At the HSE06+D3 level, Ag₂GeSe₂S in Cmc2₁ shows a volume of 23 Å³/atom.
According to r²SCAN, the (010) surface of Na4AgF5 in Immm has an ionization energy of 4.8 eV.
At the Boltzmann equation in the hybrid HSE06 level, CoScTe in F-43m (temperature: 300) shows a mean lattice thermal conductivity at 300 K by the Boltzmann equation in HSE06 of 16.81 W/(m K), a lattice thermal conductivity in its worst direction at 300 K by the Boltzmann equation in HSE06 of 16.81 W/(m K), a ratio of the best direction's lattice thermal conductivity to the worst's at 300 K by the Boltzmann equation in HSE06 of 1.00, a mean width of the phonons, as a share of their frequency, at 300 K by the Boltzmann equation in HSE06 of 0.40 % and a share of the lattice thermal conductivity that is tunnelling between modes at 300 K by the Boltzmann equation in HSE06 of 0.37 %.
According to r2SCAN+U, Nd₄Cu₂O₇ in C2/m has an energy of formation of -3.0 eV/atom.